[transition-state theory with Eckart tunneling on r²SCAN-D4//ωB97X-D3(BJ)] homogeneous gas-phase silylation step WBr5 + SiHCl3 → W(SiCl3)Br4 + HBr (remark: not checked against measurements; strong spin-orbit coupling is left out): log10 rate constant (cm3 molecule-1 s-1, 100 °C, high-P limit) = -31.1, log10 rate constant (cm3 molecule-1 s-1, 200 °C, high-P limit) = -27.8, log10 rate constant (cm3 molecule-1 s-1, 300 °C, high-P limit) = -25.6, log10 rate constant (cm3 molecule-1 s-1, 400 °C, high-P limit) = -24.1
[transition-state theory with Eckart tunneling on CCSD(T)//ωB97X-D3(BJ)] oxidative addition CoCl2(g) + CH4(g) → CoH(CH3)Cl2(g) (remark: the same calculation in ωB97M-V missed its lab check on rates; a large T1 diagnostic; needs a change of spin, so may be far slower; may be far slower at low pressure; its basis overbinds saddles with such heavy atoms, so the barrier is probably too low): log_10(k∞/cm³ molecule⁻¹ s⁻¹) at 100 °C on the doublet surface = -36.6, log_10(k∞/cm³ molecule⁻¹ s⁻¹) at 200 °C on the doublet surface = -31.4, log_10(k∞/cm³ molecule⁻¹ s⁻¹) at 300 °C on the doublet surface = -27.9, log_10(k∞/cm³ molecule⁻¹ s⁻¹) at 400 °C on the doublet surface = -25.4
[transition-state theory with Eckart tunneling on PBE0-D3(BJ)//ωB97X-D3(BJ)] gas-phase ligand-exchange reaction TiF4 + BBr3 → TiBrF3 + BBr2F (remark: not checked against measurements): log10 rate constant (cm3 molecule-1 s-1, 100 °C, high-P limit) = -16.8, log10 rate constant (cm3 molecule-1 s-1, 200 °C, high-P limit) = -16.2, log10 rate constant (cm3 molecule-1 s-1, 300 °C, high-P limit) = -15.7, log10 rate constant (cm3 molecule-1 s-1, 400 °C, high-P limit) = -15.4
[transition-state theory with Eckart tunneling on PW6B95-D3(BJ)//ωB97X-D3(BJ)] gas-phase conversion of Ti(NH2)2I2 to Ti(NH2)3I via protonolysis by NH3 with release of HI (remark: the same calculation in ωB97M-V missed its lab check on rates): log10 rate constant (cm3 molecule-1 s-1, 100 °C, high-P limit) = -21.6, log10 rate constant (cm3 molecule-1 s-1, 200 °C, high-P limit) = -19.9, log10 rate constant (cm3 molecule-1 s-1, 300 °C, high-P limit) = -18.7, log10 rate constant (cm3 molecule-1 s-1, 400 °C, high-P limit) = -17.9
[transition-state theory with Eckart tunneling on PW6B95-D3(BJ)//ωB97X-D3(BJ)] gas-phase conversion of WF6 to W(PH2)F5 via protonolysis by PH3 with release of HF (remark: the same calculation in ωB97M-V missed its lab check on rates): log10 rate constant (cm3 molecule-1 s-1, 100 °C, high-P limit) = -36.0, log10 rate constant (cm3 molecule-1 s-1, 200 °C, high-P limit) = -31.2, log10 rate constant (cm3 molecule-1 s-1, 300 °C, high-P limit) = -28.0, log10 rate constant (cm3 molecule-1 s-1, 400 °C, high-P limit) = -25.7
[transition-state theory with Eckart tunneling on PW6B95-D3(BJ)//ωB97X-D3(BJ)] gas-phase ligand-exchange reaction Si(OCH3)4 + Zn(C2H5)2 → Si(CH2CH3)(OCH3)3 + Zn(C2H5)(CH3O) (remark: not checked against measurements): log10 rate constant (cm3 molecule-1 s-1, 100 °C, high-P limit) = -27.0, log10 rate constant (cm3 molecule-1 s-1, 200 °C, high-P limit) = -24.8, log10 rate constant (cm3 molecule-1 s-1, 300 °C, high-P limit) = -23.3, log10 rate constant (cm3 molecule-1 s-1, 400 °C, high-P limit) = -22.3
[transition-state theory with Eckart tunneling on PBE0-D3(BJ)//ωB97X-D3(BJ)] the gas-phase protolysis HfCl2I2 + HI → HfClI3 + HCl (remark: the same calculation in ωB97M-V missed its lab check on rates): log10 rate constant (cm3 molecule-1 s-1, 100 °C, high-P limit) = -17.2, log10 rate constant (cm3 molecule-1 s-1, 200 °C, high-P limit) = -16.4, log10 rate constant (cm3 molecule-1 s-1, 300 °C, high-P limit) = -15.8, log10 rate constant (cm3 molecule-1 s-1, 400 °C, high-P limit) = -15.3
[transition-state theory with Eckart tunneling on r²SCAN-D4//ωB97X-D3(BJ) (ωB97X-V for some structures)] gas-phase ligand-exchange reaction WH(O)F3 + SiH4 → WH2(O)F2 + SiH3F (remark: not checked against measurements; part of the path wasn't followed, so the barrier may be higher): log10 rate constant (cm3 molecule-1 s-1, 100 °C, high-P limit) = -24.0, log10 rate constant (cm3 molecule-1 s-1, 200 °C, high-P limit) = -21.7, log10 rate constant (cm3 molecule-1 s-1, 300 °C, high-P limit) = -20.2, log10 rate constant (cm3 molecule-1 s-1, 400 °C, high-P limit) = -19.2
[transition-state theory with Eckart tunneling on PW6B95-D3(BJ)//ωB97X-D3(BJ)] gas-phase silylation Ni(Me-amd)2 + Si2H6 → Ni(Me-amd)(SiH3) + SiH3N(C(CH3)(NCH3))(CH3), Me-amd: N,N'-dimethylacetamidinate (remark: not checked against measurements; needs a change of spin, so may be far slower; another path, which needs no crossing of spins, may set the rate; a far lower saddle may exist; another path may be far faster): log10 k (k in cm³ molecule⁻¹ s⁻¹, 100 °C, triplet path, high-pressure limit) = -21.7, log10 k (k in cm³ molecule⁻¹ s⁻¹, 200 °C, triplet path, high-pressure limit) = -20.2, log10 k (k in cm³ molecule⁻¹ s⁻¹, 300 °C, triplet path, high-pressure limit) = -19.2, log10 k (k in cm³ molecule⁻¹ s⁻¹, 400 °C, triplet path, high-pressure limit) = -18.4
[transition-state theory with Eckart tunneling on PW6B95-D3(BJ)//ωB97X-D3(BJ)] gas-phase conversion of ZrCl3F to ZrCl2F2 via protonolysis by HF with release of HCl (remark: the same calculation in ωB97M-V missed its lab check on rates): log10 rate constant (cm3 molecule-1 s-1, 100 °C, high-P limit) = -13.5, log10 rate constant (cm3 molecule-1 s-1, 200 °C, high-P limit) = -13.4, log10 rate constant (cm3 molecule-1 s-1, 300 °C, high-P limit) = -13.3, log10 rate constant (cm3 molecule-1 s-1, 400 °C, high-P limit) = -13.2
[transition-state theory with Eckart tunneling on ωB97M-V//ωB97X-D3(BJ)] SiH2I2 + NH2 → SiHI2 + NH3 (abstraction, gas phase): log10 rate constant (cm3 molecule-1 s-1, 100 °C, high-P limit) = -14.2, log10 rate constant (cm3 molecule-1 s-1, 200 °C, high-P limit) = -13.9, log10 rate constant (cm3 molecule-1 s-1, 300 °C, high-P limit) = -13.7, log10 rate constant (cm3 molecule-1 s-1, 400 °C, high-P limit) = -13.5
[transition-state theory with Eckart tunneling on PW6B95-D3(BJ)//ωB97X-D3(BJ)] gas-phase ligand exchange PtH2(MeCp)(CH3) + SiH4 → PtH3(MeCp) + SiH3CH3 (remark: not checked against measurements; a far lower saddle may exist): log10 rate constant (cm3 molecule-1 s-1, 100 °C, high-P limit) = -41.1, log10 rate constant (cm3 molecule-1 s-1, 200 °C, high-P limit) = -35.3, log10 rate constant (cm3 molecule-1 s-1, 300 °C, high-P limit) = -31.4, log10 rate constant (cm3 molecule-1 s-1, 400 °C, high-P limit) = -28.7
[transition-state theory with Eckart tunneling on r²SCAN-D4//ωB97X-D3(BJ)] gas-phase insertion pathway from TiBr4 + GeH2 to Ti(GeH2Br)Br3 (remark: the same calculation in ωB97M-V missed its lab check on rates; overstated, as the saddle lies below the reactants; may be far slower at low pressure): log10 rate constant (cm3 molecule-1 s-1, 100 °C, high-P limit) = -9.6, log10 rate constant (cm3 molecule-1 s-1, 200 °C, high-P limit) = -9.9, log10 rate constant (cm3 molecule-1 s-1, 300 °C, high-P limit) = -10.4, log10 rate constant (cm3 molecule-1 s-1, 400 °C, high-P limit) = -10.7
[transition-state theory with Eckart tunneling on r²SCAN-D4//ωB97X-D3(BJ)] the gas-phase oxidative addition PtCl2(CO) + Cl2 → PtCl4(CO) (remark: the same calculation in ωB97M-V missed its lab check on rates; spin-contaminated; may be far slower at low pressure): log10 rate constant (cm3 molecule-1 s-1, 100 °C, high-P limit) = -14.6, log10 rate constant (cm3 molecule-1 s-1, 200 °C, high-P limit) = -14.5, log10 rate constant (cm3 molecule-1 s-1, 300 °C, high-P limit) = -14.3, log10 rate constant (cm3 molecule-1 s-1, 400 °C, high-P limit) = -14.2
[transition-state theory with Eckart tunneling on PW6B95-D3(BJ)//ωB97X-D3(BJ)] the gas-phase ligand exchange InHF2 + SiH4 → InH2F + SiH3F (remark: not checked against measurements; overstated, as the saddle lies below the reactants): log10 rate constant (cm3 molecule-1 s-1, 100 °C, high-P limit) = -13.2, log10 rate constant (cm3 molecule-1 s-1, 200 °C, high-P limit) = -13.2, log10 rate constant (cm3 molecule-1 s-1, 300 °C, high-P limit) = -13.1, log10 rate constant (cm3 molecule-1 s-1, 400 °C, high-P limit) = -13.0
[transition-state theory with Eckart tunneling on PBE0-D3(BJ)//ωB97X-D3(BJ)] oxidative addition PtCl2(CO)2(g) + SiHCl3(g) → PtH(SiCl3)Cl2(CO)2(g) (remark: the same calculation in ωB97M-V missed its lab check on rates; may be far slower at low pressure): log10 rate constant (cm3 molecule-1 s-1, 100 °C, high-P limit) = -30.0, log10 rate constant (cm3 molecule-1 s-1, 200 °C, high-P limit) = -26.8, log10 rate constant (cm3 molecule-1 s-1, 300 °C, high-P limit) = -24.7, log10 rate constant (cm3 molecule-1 s-1, 400 °C, high-P limit) = -23.2
[transition-state theory with Eckart tunneling on PBE0-D3(BJ)//ωB97X-D3(BJ)] the gas-phase abstraction Ga(CH3)3 + Br → Ga(CH2)(CH3)2 + HBr (remark: the pair may be trapped as a complex): log10 rate constant (cm3 molecule-1 s-1, 100 °C, high-P limit) = -15.6, log10 rate constant (cm3 molecule-1 s-1, 200 °C, high-P limit) = -14.5, log10 rate constant (cm3 molecule-1 s-1, 300 °C, high-P limit) = -13.8, log10 rate constant (cm3 molecule-1 s-1, 400 °C, high-P limit) = -13.2
[transition-state theory with Eckart tunneling on CCSD(T)//ωB97X-D3(BJ)] gas-phase conversion of Ta(CH3)3Cl2 to Ta(CH3)2Cl3 via protonolysis by HCl with release of CH4 (remark: the same calculation in ωB97M-V missed its lab check on rates; its basis overbinds saddles with such heavy atoms, so the barrier is probably too low): log10 rate constant (cm3 molecule-1 s-1, 100 °C, high-P limit) = -18.2, log10 rate constant (cm3 molecule-1 s-1, 200 °C, high-P limit) = -17.2, log10 rate constant (cm3 molecule-1 s-1, 300 °C, high-P limit) = -16.4, log10 rate constant (cm3 molecule-1 s-1, 400 °C, high-P limit) = -15.9
[transition-state theory with Eckart tunneling on r²SCAN-D4//ωB97X-D3(BJ)] gas-phase conversion of MoF5 to Mo(OOH)F4 via protonolysis by H2O2 with release of HF (remark: the same calculation in ωB97M-V missed its lab check on rates): log10 rate constant (cm3 molecule-1 s-1, 100 °C, high-P limit) = -11.9, log10 rate constant (cm3 molecule-1 s-1, 200 °C, high-P limit) = -12.5, log10 rate constant (cm3 molecule-1 s-1, 300 °C, high-P limit) = -12.8, log10 rate constant (cm3 molecule-1 s-1, 400 °C, high-P limit) = -13.0
[transition-state theory with Eckart tunneling on ωB97M-V//ωB97X-D3(BJ)] oxidative addition Pt(CH3)2(CO)2(g) + SiH2Cl2(g) → Pt(SiH2Cl)(CH3)2Cl(CO)2(g) (remark: this method missed its lab check on rates; part of the path wasn't followed, so the barrier may be higher; may be far slower at low pressure): log10 rate constant (cm3 molecule-1 s-1, 100 °C, high-P limit) = -38.7, log10 rate constant (cm3 molecule-1 s-1, 200 °C, high-P limit) = -33.7, log10 rate constant (cm3 molecule-1 s-1, 300 °C, high-P limit) = -30.5, log10 rate constant (cm3 molecule-1 s-1, 400 °C, high-P limit) = -28.2
[transition-state theory with Eckart tunneling on PBE0-D3(BJ)//ωB97X-D3(BJ)] gas-phase protolysis TiCpCl2F + HF → TiCpClF2 + HCl (remark: the same calculation in ωB97M-V missed its lab check on rates): log10 rate constant (cm3 molecule-1 s-1, 100 °C, high-P limit) = -17.5, log10 rate constant (cm3 molecule-1 s-1, 200 °C, high-P limit) = -16.7, log10 rate constant (cm3 molecule-1 s-1, 300 °C, high-P limit) = -16.1, log10 rate constant (cm3 molecule-1 s-1, 400 °C, high-P limit) = -15.7
[transition-state theory with Eckart tunneling on PBE0-D3(BJ)//ωB97X-D3(BJ)] gas-phase reaction Al(CH3CH(CH3)O)(CH3)2 + SiCl(OSiH3)3 → Al(CH3)2Cl + Si(OSiH3)3(OCH(CH3)2), second reactant: a molecular model of a chloride; surface modeled: silica (remark: not checked against measurements; overstated, as the saddle lies below the reactants): log10 rate constant (cm3 molecule-1 s-1, 100 °C, high-P limit) = -15.1, log10 rate constant (cm3 molecule-1 s-1, 200 °C, high-P limit) = -15.6, log10 rate constant (cm3 molecule-1 s-1, 300 °C, high-P limit) = -16.0, log10 rate constant (cm3 molecule-1 s-1, 400 °C, high-P limit) = -16.1
[transition-state theory with Eckart tunneling on PBE0-D3(BJ)//ωB97X-D3(BJ)] gas-phase conversion of Ta(CH3)(OH)2Cl2 to Ta(OH)3Cl2 via protonolysis by H2O with release of CH4 (remark: the same calculation in ωB97M-V missed its lab check on rates): log10 rate constant (cm3 molecule-1 s-1, 100 °C, high-P limit) = -15.8, log10 rate constant (cm3 molecule-1 s-1, 200 °C, high-P limit) = -15.4, log10 rate constant (cm3 molecule-1 s-1, 300 °C, high-P limit) = -15.0, log10 rate constant (cm3 molecule-1 s-1, 400 °C, high-P limit) = -14.8
[transition-state theory with Eckart tunneling on r²SCAN-D4//ωB97X-D3(BJ)] gas-phase ligand-exchange reaction SiH2(CH3)2 + BH3 → SiH3CH3 + BH2CH3 (remark: not checked against measurements): log10 rate constant (cm3 molecule-1 s-1, 100 °C, high-P limit) = -19.2, log10 rate constant (cm3 molecule-1 s-1, 200 °C, high-P limit) = -18.0, log10 rate constant (cm3 molecule-1 s-1, 300 °C, high-P limit) = -17.2, log10 rate constant (cm3 molecule-1 s-1, 400 °C, high-P limit) = -16.6